## strontium bismuth selenide Sr3Bi2Se6 (R-3m, #166), -1% uniaxial strain along [1-100]
MACE-MPA-0+D3(BJ) (machine-learned potential) results
energy relative to the unstrained structure: 0.512 meV/atom
uniaxial normal stress (compression negative): -0.556 GPa

## CGe2Si5 (I-42m), +2.25% shear strain between [110] and [001]
DFT-PBEsol results
energy relative to the unstrained structure: 2.435 meV/atom
shear stress σs: 1.962 GPa

## sodium gallium arsenide NaGaAs (C2/m, #12), -2% biaxial strain in the (001) plane
DFT-PBEsol results
energy relative to the unstrained structure: 4.285 meV/atom
⟨σ∥⟩ (tension positive): -1.540 GPa

## magnesium carbide MgC2 (P4_2/mnm, #136), +1% biaxial strain in the (001) plane
PET-OMat-S (machine-learned potential) results
energy relative to the unstrained structure: 1.745 meV/atom
⟨σ∥⟩ (tension positive): 2.122 GPa